PBE predicts that CuNi (Pm-3m) has a ⟨v_F⟩ of 2.102 10⁵ m/s and a largest atomic spin magnetic moment of 0.163 μB.